DFT results

[GGA-PBEsol] P2Rb2Sn (space group Ibam), carriers: holes, per-atom: 0.05: superconducting Tc at 0.05 holes/atom = 0.0 K, superconducting critical temperature Tc at a hole doping of 0.05 per atom (anisotropic theory) = 0.0 K, electron-phonon coupling strength at a hole concentration of 0.05 per atom = 0.13, ω_log at 0.05 holes/atom = 11.1 meV
[GGA-PBEsol] chalcopyrite lithium aluminum telluride, carriers: holes, per-atom: 0.05: superconducting Tc at 0.05 holes/atom = 0.8 K, superconducting critical temperature Tc at a hole doping of 0.05 per atom (anisotropic theory) = 0.9 K, electron-phonon coupling strength at a hole concentration of 0.05 per atom = 0.49, ω_log at 0.05 holes/atom = 8.8 meV